Relaxed structures from a DFT study of interstitial C near the interface of nitrided SiO2 on 4H-SiC(11-20)

They can include metastable forms and reference structures, such as a clean host or a free molecule. Learned potentials proposed many of the starting structures, and made any amorphous part.

A periodic cell (C69H4N12O60Si107, charge +1, net moment 1 μB), relaxed in r2SCAN:
252
Lattice="10.6618 0 0 0 10.0772 0 0.2082 1.0451 27.3764" pbc="T T T"
N 9.768 6.615 0.203
Si 9.872 4.926 0.479
Si 2.768 0.279 0.593
C 2.813 2.186 0.56
Si 1.021 2.805 0.636
Si 8.017 0.459 0.733
Si 6.198 7.868 0.721
C 6.318 9.736 0.711
Si 6.287 2.911 0.784
N 0.88 4.566 0.793
Si 4.599 5.343 0.77
Si 1.155 8.082 0.762
N 7.869 2.197 0.916
N 6.224 4.666 0.897
N 4.627 7.093 0.919
C 10.005 7.602 0.872
N 1.121 9.793 0.862
C 8.931 4.655 2.096
C 3.656 9.708 2.145
Si 0.11 0.314 2.204
Si 5.406 0.316 2.222
C 0.06 2.17 2.155
Si 3.615 2.804 2.21
Si 8.909 2.775 2.216
C 3.58 4.7 2.203
Si 1.797 5.293 2.152
Si 7.171 5.33 2.199
C 1.861 7.198 2.206
C 7.187 7.232 2.186
Si 3.667 7.802 2.222
C 8.956 9.845 2.214
C 5.374 2.202 2.252
Si 8.863 8.002 2.341
Si 2.74 0.271 3.724
C 2.709 2.17 3.724
Si 0.933 2.803 3.733
C 0.939 4.699 3.72
Si 9.827 5.317 3.695
C 9.837 7.232 3.731
C 0.956 9.73 3.748
Si 8.061 0.338 3.792
C 8.059 2.214 3.787
Si 6.272 2.828 3.781
C 6.288 4.719 3.757
Si 4.489 5.324 3.763
C 4.506 7.223 3.78
Si 0.965 7.845 3.763
Si 6.28 7.853 3.768
C 6.296 9.745 3.751
Si 0.072 0.288 5.3
Si 5.397 0.292 5.295
C 0.06 2.184 5.278
C 5.385 2.186 5.297
Si 3.606 2.799 5.287
Si 8.949 2.819 5.312
C 3.606 4.688 5.286
C 8.947 4.708 5.256
Si 1.83 5.321 5.28
Si 7.166 5.332 5.298
C 1.84 7.217 5.286
C 7.176 7.226 5.286
Si 3.618 7.847 5.31
Si 8.946 7.85 5.309
C 3.62 9.734 5.275
C 8.956 9.737 5.293
Si 2.729 0.286 6.83
Si 8.062 0.29 6.841
C 2.722 2.178 6.824
C 8.056 2.185 6.836
Si 0.948 2.802 6.829
Si 6.276 2.808 6.838
C 0.947 4.69 6.814
C 6.28 4.696 6.827
Si 4.5 5.321 6.833
Si 9.837 5.325 6.817
C 4.506 7.218 6.833
C 9.842 7.219 6.821
Si 0.956 7.842 6.832
Si 6.282 7.846 6.833
C 0.955 9.73 6.832
C 6.284 9.734 6.823
C 5.387 2.179 8.36
C 10.72 2.175 8.361
Si 3.611 2.8 8.375
Si 8.944 2.8 8.381
C 3.612 4.689 8.361
C 8.945 4.689 8.352
Si 1.836 5.318 8.363
Si 7.17 5.323 8.368
C 1.844 7.213 8.354
C 7.176 7.216 8.353
Si 3.619 7.84 8.377
Si 8.951 7.84 8.368
C 3.616 9.729 8.365
C 8.952 9.728 8.367
Si 0.065 10.358 8.384
Si 5.393 10.363 8.365
C 2.718 2.172 9.914
C 8.05 2.173 9.913
Si 0.94 2.791 9.912
Si 6.273 2.801 9.901
C 0.945 4.68 9.894
C 6.279 4.689 9.898
Si 4.505 5.318 9.904
Si 9.83 5.312 9.902
C 4.516 7.215 9.906
C 9.846 7.207 9.89
Si 0.961 7.832 9.899
Si 6.292 7.838 9.897
C 0.954 9.721 9.925
C 6.285 9.726 9.885
Si 2.729 10.353 9.919
Si 8.062 10.356 9.912
C 5.388 2.181 11.425
C 10.711 2.162 11.443
C 3.625 4.689 11.435
C 8.931 4.674 11.441
Si 1.84 5.3 11.433
Si 7.157 5.319 11.443
C 1.856 7.207 11.416
C 7.184 7.215 11.419
Si 8.971 7.833 11.434
C 8.947 9.724 11.446
Si 5.405 10.357 11.422
Si 3.599 2.798 11.463
Si 8.927 2.779 11.47
Si 3.636 7.832 11.457
C 3.618 9.729 11.459
Si 10.724 10.341 11.483
C 2.673 2.173 13.038
C 8.026 2.154 13.041
Si 0.898 2.75 13.017
Si 6.258 2.799 12.986
C 0.938 4.654 12.975
C 6.271 4.689 13.015
Si 4.487 5.319 13.002
Si 9.851 5.312 12.957
C 4.559 7.201 13.016
C 9.894 7.2 12.96
Si 1.001 7.817 12.978
Si 6.324 7.826 12.983
C 6.298 9.721 12.954
Si 8.075 10.327 13.019
Si 2.71 10.365 13.011
C 0.956 9.705 13.076
N 2.019 7.131 14.24
N 10.582 2.028 14.327
N 5.233 2.165 14.259
N 3.498 4.649 14.313
N 7.327 7.161 14.279
Si 1.888 5.396 14.415
Si 8.94 7.841 14.447
N 9.015 9.604 14.352
Si 5.349 10.478 14.375
Si 8.998 2.791 14.54
Si 3.651 2.896 14.471
C 9.004 4.691 14.533
Si 7.247 5.401 14.468
Si 3.595 7.845 14.485
C 3.652 9.71 14.485
Si 10.606 10.351 14.566
H 3.144 10.067 15.392
O 6.341 10.109 15.581
O 0.923 5.172 15.729
H 8.415 2.299 15.807
O 6.474 4.926 15.806
O 9.647 7.123 15.753
Si 9.98 5.51 15.908
O 4.194 7.321 15.901
O 3.146 2.522 15.988
O 0.458 9.895 16.07
O 4.17 4.662 17.13
Si 5.753 5.028 17.232
Si 6.399 9.983 17.16
Si 3.349 3.301 17.414
O 9.516 5.017 17.378
Si 4.645 7.572 17.431
O 5.136 9.099 17.637
O 7.772 9.267 17.551
Si 0.54 9.932 17.706
O 6.446 1.376 17.777
O 5.851 6.545 17.767
O 0.407 1.398 18.138
O 1.913 3.548 18.082
O 6.422 3.969 18.246
O 1.959 9.382 18.254
O 4.239 2.468 18.494
O 3.428 7.285 18.455
O 10.085 9.085 18.535
Si 5.848 2.531 18.706
Si 0.957 2.627 19.008
Si 9.859 4.971 18.954
Si 8.529 9.206 18.969
O 0.406 6.016 19.26
Si 2.732 8.448 19.331
O 10.325 3.497 19.423
O 7.888 7.951 19.762
O 8.605 5.416 19.886
O 8.265 10.514 19.896
O 3.921 9.246 20.073
O 6.321 2.276 20.217
O 1.829 2.137 20.278
O 1.767 7.847 20.489
Si 0.637 6.725 20.699
Si 8.416 6.79 20.74
Si 7.209 1.117 20.919
O 9.88 7.326 21.22
O 6.147 10.065 21.415
Si 4.562 9.72 21.466
Si 2.384 1.814 21.741
O 3.757 0.986 21.842
O 1.015 5.605 21.82
O 7.434 6.527 21.993
O 8.068 1.815 22.103
O 1.193 0.992 22.494
O 2.724 3.144 22.614
O 9.715 3.932 22.584
O 4.342 8.547 22.559
O 7.01 4.088 22.853
Si 8.335 3.142 22.986
Si 10.836 5.021 23.073
Si 6.79 5.661 23.212
O 5.269 6.22 23.501
Si 4.997 7.811 23.827
O 10.078 6.191 23.865
O 6.488 8.369 24.06
Si 1.12 10.842 24.087
Si 2.371 3.395 24.169
O 1.218 4.507 24.192
O 8.593 2.659 24.528
O 2.08 9.62 24.494
O 7.587 5.794 24.627
O 10.266 10.63 24.554
O 1.733 2.065 24.837
O 7.707 10.336 25.001
O 3.636 3.804 25.077
Si 9.035 6.345 25.06
Si 8.962 1.241 25.198
O 8.905 7.956 25.187
O 4.132 8.228 25.162
Si 7.507 8.764 25.22
Si 3.006 9.235 25.751
O 9.48 5.519 26.414
Si 4.091 4.064 26.595
O 3.514 10.565 26.619
O 6.916 8.381 26.669
O 9.178 1.305 26.804
H 0.489 3.482 26.794
O 5.638 3.538 26.821
O 4.141 5.689 26.826
O 2.011 8.489 26.805
H 5.992 1.055 27.195

A periodic cell (C69H4N12O60Si107, charge +2), relaxed in r2SCAN:
252
Lattice="10.6618 0 0 0 10.0772 0 0.2082 1.0451 27.3764" pbc="T T T"
C 10.23 7.582 0.394
N 9.376 6.798 0.499
Si 2.789 0.318 0.574
C 2.791 2.218 0.553
Si 0.991 2.84 0.623
Si 9.816 4.965 0.594
Si 8.016 0.43 0.7
Si 6.182 7.856 0.696
Si 1.316 8.099 0.712
C 6.316 9.721 0.702
Si 6.274 2.889 0.782
N 0.829 4.625 0.82
Si 4.587 5.332 0.767
N 1.154 9.788 0.834
N 7.862 2.169 0.91
N 6.211 4.646 0.903
N 4.623 7.082 0.918
C 0.048 2.148 2.136
C 8.892 4.62 2.147
C 3.657 9.704 2.132
C 8.983 9.743 2.148
Si 0.129 0.284 2.179
Si 5.406 0.301 2.217
C 5.361 2.185 2.248
Si 8.896 2.735 2.217
Si 3.601 2.8 2.209
C 3.565 4.694 2.204
Si 1.787 5.291 2.174
Si 7.129 5.29 2.229
C 1.842 7.194 2.196
C 7.139 7.196 2.192
Si 3.674 7.797 2.223
Si 8.761 7.952 2.459
Si 2.738 0.258 3.721
C 2.699 2.155 3.719
Si 0.924 2.779 3.733
C 0.926 4.681 3.728
Si 9.812 5.276 3.728
C 9.827 7.191 3.712
C 0.95 9.715 3.734
C 6.29 9.719 3.745
Si 8.056 0.291 3.792
C 8.053 2.166 3.777
Si 6.257 2.793 3.785
C 6.264 4.687 3.774
Si 4.468 5.301 3.774
C 4.482 7.202 3.784
Si 0.954 7.838 3.758
Si 6.243 7.833 3.792
Si 0.068 0.269 5.299
Si 5.388 0.272 5.303
C 0.051 2.161 5.273
C 5.374 2.162 5.297
Si 3.593 2.779 5.294
Si 8.939 2.784 5.317
C 3.59 4.668 5.291
C 8.928 4.676 5.267
Si 1.816 5.3 5.293
Si 7.149 5.303 5.313
C 1.821 7.198 5.276
C 7.161 7.201 5.288
Si 3.598 7.83 5.319
Si 8.93 7.825 5.327
C 3.611 9.715 5.269
C 8.952 9.707 5.286
Si 2.72 0.267 6.835
Si 8.051 0.267 6.848
C 2.712 2.158 6.824
C 8.045 2.16 6.835
Si 0.939 2.781 6.835
Si 6.265 2.785 6.846
C 0.934 4.669 6.818
C 6.266 4.674 6.833
Si 4.487 5.301 6.843
Si 9.825 5.298 6.832
C 4.492 7.198 6.832
C 9.832 7.192 6.818
Si 0.944 7.823 6.836
Si 6.267 7.825 6.845
C 0.945 9.71 6.827
C 6.275 9.712 6.821
C 5.377 2.159 8.361
C 10.711 2.155 8.36
Si 3.601 2.782 8.383
Si 8.935 2.78 8.388
C 3.6 4.67 8.364
C 8.933 4.668 8.357
Si 1.825 5.299 8.372
Si 7.159 5.303 8.379
C 1.833 7.194 8.351
C 7.165 7.196 8.354
Si 3.608 7.822 8.384
Si 8.939 7.82 8.376
C 3.607 9.711 8.363
C 8.943 9.707 8.364
Si 5.383 10.344 8.372
Si 10.719 10.34 8.388
C 2.71 2.155 9.916
C 8.041 2.155 9.914
Si 0.931 2.774 9.918
Si 6.264 2.784 9.908
C 0.935 4.663 9.896
C 6.27 4.672 9.901
Si 4.495 5.301 9.912
Si 9.822 5.294 9.912
C 4.506 7.198 9.906
C 9.837 7.189 9.888
Si 0.952 7.815 9.904
Si 6.282 7.822 9.904
C 0.946 9.704 9.923
C 6.277 9.708 9.886
Si 2.721 10.337 9.925
Si 8.053 10.339 9.918
C 10.704 2.147 11.444
C 5.38 2.166 11.426
C 3.617 4.675 11.437
C 8.923 4.658 11.444
Si 1.833 5.285 11.439
Si 7.15 5.304 11.449
C 1.848 7.192 11.414
C 7.177 7.2 11.419
Si 8.963 7.818 11.438
C 8.94 9.709 11.445
Si 5.397 10.342 11.427
Si 3.592 2.783 11.47
Si 8.92 2.764 11.476
Si 3.628 7.817 11.462
C 3.61 9.714 11.459
Si 10.717 10.327 11.487
C 8.02 2.141 13.043
C 2.667 2.161 13.042
Si 0.892 2.738 13.021
Si 6.253 2.788 12.99
C 0.932 4.642 12.976
C 6.266 4.677 13.015
Si 4.482 5.306 13.007
Si 9.845 5.299 12.963
C 4.552 7.189 13.016
C 9.888 7.187 12.959
Si 0.994 7.805 12.981
Si 6.317 7.814 12.987
C 6.292 9.708 12.955
Si 8.068 10.314 13.023
Si 2.705 10.354 13.017
C 0.951 9.693 13.075
N 2.015 7.12 14.238
N 10.574 2.018 14.325
N 5.226 2.156 14.257
N 3.493 4.639 14.314
N 7.323 7.151 14.277
N 9.011 9.593 14.35
Si 1.884 5.385 14.418
Si 8.935 7.83 14.449
Si 5.346 10.47 14.381
Si 8.992 2.78 14.546
Si 3.647 2.887 14.479
C 8.999 4.681 14.538
Si 7.243 5.391 14.469
Si 3.59 7.835 14.489
C 3.649 9.701 14.489
Si 10.6 10.342 14.566
H 3.141 10.056 15.396
O 6.353 10.121 15.58
O 0.92 5.161 15.729
H 8.408 2.285 15.81
O 6.463 4.921 15.799
O 9.645 7.115 15.751
Si 9.98 5.503 15.913
O 4.193 7.316 15.901
O 3.154 2.518 16
O 0.456 9.89 16.065
O 4.17 4.671 17.133
Si 5.754 5.037 17.23
Si 6.41 9.997 17.161
Si 3.356 3.308 17.423
O 9.528 5.019 17.387
Si 4.655 7.581 17.427
O 5.148 9.107 17.624
O 7.788 9.292 17.556
Si 0.546 9.945 17.699
O 6.447 1.387 17.786
O 5.862 6.555 17.76
O 0.399 1.413 18.122
O 1.917 3.555 18.085
O 6.433 3.984 18.242
O 1.974 9.41 18.237
O 4.249 2.486 18.51
O 3.443 7.308 18.46
O 10.101 9.096 18.541
Si 5.86 2.55 18.71
Si 0.957 2.631 19.001
Si 9.878 4.983 18.961
Si 8.546 9.233 18.973
O 0.429 6.025 19.269
Si 2.749 8.484 19.317
O 10.337 3.509 19.438
O 7.902 7.982 19.773
O 8.623 5.439 19.887
O 8.295 10.545 19.902
O 3.936 9.303 20.047
O 6.351 2.316 20.22
O 1.83 2.121 20.265
O 1.785 7.889 20.479
Si 0.665 6.758 20.693
Si 8.442 6.816 20.733
Si 7.241 1.159 20.917
O 9.905 7.348 21.221
Si 4.587 9.761 21.437
O 6.17 10.113 21.413
Si 2.385 1.817 21.727
O 1.059 5.662 21.837
O 3.765 1.004 21.857
O 7.471 6.55 21.997
O 8.103 1.863 22.105
O 1.198 0.988 22.486
O 4.38 8.56 22.51
O 2.699 3.155 22.602
O 9.723 4.026 22.601
O 7.031 4.119 22.898
Si 8.367 3.189 22.988
Si 0.208 5.09 23.083
Si 6.835 5.698 23.22
O 5.319 6.258 23.518
Si 5.061 7.858 23.774
O 10.158 6.28 23.902
O 6.555 8.422 23.996
Si 1.116 10.852 24.075
Si 2.36 3.406 24.155
O 1.231 4.54 24.206
O 8.653 2.702 24.53
O 2.084 9.64 24.512
O 10.262 10.62 24.543
O 7.652 5.867 24.63
O 1.708 2.083 24.831
Si 9.078 6.468 25.047
O 7.68 10.412 25.029
O 3.635 3.795 25.065
O 4.234 8.321 25.118
Si 8.979 1.271 25.182
O 8.941 8.074 25.193
Si 7.51 8.83 25.2
Si 3.098 9.298 25.703
O 9.512 5.752 26.474
Si 4.085 4.071 26.576
O 6.901 8.391 26.636
O 3.557 10.636 26.591
O 9.21 1.309 26.796
O 5.623 3.529 26.82
H 0.458 3.554 26.771
O 4.136 5.695 26.815
O 2.211 8.477 26.806
H 5.987 1.041 27.188

A periodic cell (C69H4N12O60Si107, net moment 2 μB), relaxed in r2SCAN:
252
Lattice="10.6618 0 0 0 10.0772 0 0.2082 1.0451 27.3764" pbc="T T T"
C 10.254 7.651 0.044
Si 2.777 0.322 0.584
C 2.768 2.23 0.57
Si 0.956 2.885 0.639
Si 1.222 8.037 0.617
Si 8.032 0.403 0.723
Si 9.81 5.2 0.691
Si 6.197 7.821 0.724
C 6.326 9.694 0.71
Si 6.271 2.868 0.8
Si 4.585 5.321 0.784
N 1.179 9.775 0.825
N 7.847 2.146 0.933
N 0.814 4.648 0.853
N 6.202 4.62 0.919
N 9.481 6.899 0.854
N 4.633 7.059 0.934
Si 0.122 0.245 2.136
C 0.035 2.13 2.136
C 3.66 9.689 2.131
C 8.986 9.676 2.14
Si 5.406 0.275 2.217
Si 8.89 2.736 2.218
Si 3.59 2.793 2.215
C 8.874 4.597 2.185
C 3.558 4.683 2.218
Si 1.776 5.307 2.176
Si 7.124 5.278 2.242
C 1.828 7.196 2.181
C 7.111 7.17 2.229
Si 3.638 7.776 2.211
Si 8.851 7.776 2.249
C 5.348 2.162 2.259
Si 2.727 0.234 3.705
Si 8.075 0.233 3.745
C 2.689 2.135 3.725
Si 0.911 2.762 3.72
C 0.919 4.66 3.74
Si 9.8 5.268 3.736
C 9.807 7.172 3.742
Si 0.93 7.808 3.728
C 0.942 9.694 3.726
C 6.29 9.694 3.749
C 8.048 2.125 3.779
Si 6.259 2.766 3.783
C 6.25 4.659 3.789
Si 4.461 5.292 3.773
C 4.468 7.19 3.788
Si 6.241 7.805 3.772
Si 0.059 0.243 5.275
Si 5.386 0.246 5.285
C 0.043 2.139 5.276
C 5.365 2.138 5.303
Si 3.585 2.759 5.283
Si 8.928 2.757 5.303
C 3.58 4.648 5.298
C 8.919 4.648 5.286
Si 1.804 5.283 5.284
Si 7.142 5.285 5.307
C 1.808 7.18 5.277
C 7.152 7.179 5.294
Si 3.584 7.808 5.303
Si 8.931 7.796 5.293
C 3.604 9.697 5.269
C 8.947 9.682 5.284
C 2.703 2.139 6.827
C 8.036 2.137 6.839
Si 0.928 2.761 6.821
Si 6.257 2.764 6.835
C 0.925 4.649 6.825
C 6.256 4.652 6.84
Si 4.478 5.282 6.832
Si 9.813 5.279 6.825
C 4.483 7.179 6.835
C 9.818 7.173 6.826
Si 0.931 7.801 6.819
Si 6.262 7.802 6.827
C 0.938 9.69 6.825
C 6.268 9.69 6.822
Si 2.712 10.323 6.818
Si 8.047 10.319 6.824
C 5.368 2.14 8.364
C 10.703 2.136 8.362
Si 3.592 2.763 8.371
Si 8.926 2.759 8.376
C 8.925 4.648 8.365
C 3.592 4.651 8.368
Si 1.816 5.281 8.361
Si 7.15 5.284 8.369
C 1.825 7.177 8.352
C 7.157 7.177 8.357
Si 3.6 7.803 8.37
Si 8.933 7.799 8.361
C 3.599 9.693 8.363
C 8.935 9.688 8.363
Si 5.378 10.323 8.356
Si 10.711 10.32 8.371
C 2.702 2.138 9.918
C 8.033 2.137 9.916
Si 0.923 2.756 9.906
Si 6.256 2.765 9.897
C 0.928 4.646 9.898
C 6.262 4.654 9.903
Si 4.487 5.284 9.901
Si 9.813 5.277 9.903
C 4.499 7.181 9.907
C 9.829 7.172 9.891
Si 0.945 7.797 9.891
Si 6.276 7.804 9.891
C 0.938 9.687 9.922
C 6.27 9.691 9.885
Si 2.714 10.319 9.912
Si 8.047 10.32 9.903
C 5.373 2.15 11.428
C 10.697 2.131 11.443
C 8.916 4.643 11.448
C 3.61 4.659 11.438
Si 1.825 5.27 11.429
Si 7.143 5.288 11.438
C 1.841 7.177 11.414
C 7.17 7.185 11.419
Si 8.957 7.802 11.428
C 8.933 9.693 11.444
Si 5.391 10.326 11.416
Si 8.912 2.748 11.466
Si 3.584 2.767 11.46
Si 3.622 7.802 11.451
C 3.603 9.699 11.458
Si 10.711 10.311 11.475
C 2.66 2.147 13.044
C 8.012 2.127 13.044
Si 0.884 2.725 13.012
Si 6.244 2.774 12.982
C 0.926 4.628 12.976
C 6.26 4.663 13.014
Si 4.475 5.292 12.998
Si 9.839 5.285 12.957
C 4.547 7.175 13.016
C 9.882 7.173 12.958
Si 0.989 7.791 12.973
Si 6.313 7.8 12.977
C 6.286 9.694 12.953
Si 2.7 10.339 13.008
Si 8.063 10.3 13.012
C 0.945 9.679 13.075
N 2.009 7.108 14.239
N 10.568 2.008 14.324
N 5.219 2.145 14.259
N 3.488 4.628 14.315
N 7.318 7.141 14.276
N 9.006 9.581 14.349
Si 1.879 5.372 14.409
Si 8.932 7.818 14.439
Si 5.343 10.459 14.372
Si 8.985 2.767 14.539
Si 3.639 2.876 14.473
C 8.993 4.67 14.542
Si 7.238 5.381 14.458
Si 3.585 7.824 14.48
C 3.646 9.689 14.485
Si 10.594 10.332 14.558
H 3.136 10.044 15.392
O 6.355 10.12 15.574
O 0.917 5.152 15.727
O 9.64 7.108 15.749
H 8.407 2.275 15.808
O 6.45 4.921 15.791
Si 9.977 5.496 15.912
O 4.183 7.318 15.905
O 3.15 2.52 16.004
O 0.449 9.901 16.069
O 4.162 4.68 17.137
Si 5.746 5.047 17.22
Si 6.416 10.008 17.154
Si 3.353 3.312 17.423
O 9.546 5.032 17.401
Si 4.655 7.592 17.423
O 5.156 9.115 17.616
O 7.794 9.315 17.564
Si 0.548 9.961 17.7
O 6.444 1.401 17.773
O 5.861 6.563 17.751
O 0.407 1.426 18.137
O 1.922 3.559 18.102
O 6.432 3.998 18.228
O 1.978 9.42 18.226
O 4.253 2.495 18.508
O 3.454 7.328 18.469
O 10.104 9.112 18.544
Si 5.864 2.564 18.703
Si 0.963 2.64 19.028
Si 9.898 5.008 18.976
Si 8.552 9.26 18.984
O 0.456 6.039 19.287
Si 2.762 8.513 19.32
O 10.344 3.527 19.449
O 7.904 8.012 19.78
O 8.642 5.479 19.89
O 8.314 10.583 19.898
O 3.946 9.351 20.026
O 6.367 2.348 20.206
O 1.828 2.128 20.292
O 1.802 7.918 20.48
Si 0.681 6.788 20.712
Si 8.457 6.852 20.749
Si 7.264 1.204 20.92
O 9.922 7.401 21.204
Si 4.609 9.791 21.424
O 6.191 10.153 21.388
O 3.793 1.036 21.845
Si 2.39 1.821 21.762
O 1.061 5.709 21.864
O 7.499 6.586 22.01
O 8.121 1.93 22.087
O 1.232 0.957 22.509
O 4.421 8.565 22.458
O 2.692 3.162 22.625
O 9.741 4.079 22.615
O 7.05 4.176 22.905
Si 8.383 3.243 23.008
Si 0.215 5.145 23.13
Si 6.877 5.753 23.265
O 5.355 6.311 23.531
Si 5.107 7.92 23.762
O 10.173 6.331 23.941
O 6.601 8.481 23.955
Si 1.099 10.857 24.112
Si 2.357 3.423 24.188
O 1.26 4.587 24.218
O 8.648 2.741 24.531
O 10.221 10.666 24.493
O 2.068 9.666 24.584
O 7.702 5.912 24.656
O 1.66 2.116 24.832
O 7.649 10.472 25.044
O 3.64 3.786 25.083
Si 9.115 6.553 25.122
O 8.94 8.156 25.147
O 4.294 8.442 25.066
Si 8.966 1.309 25.203
Si 7.508 8.883 25.214
Si 3.163 9.376 25.738
O 9.534 5.896 26.545
Si 4.075 4.06 26.611
O 6.88 8.399 26.62
O 3.603 10.757 26.552
O 9.208 1.382 26.79
O 5.614 3.51 26.835
H 0.45 3.588 26.775
O 4.141 5.688 26.821
O 2.458 8.509 26.88
H 5.99 11.087 27.2
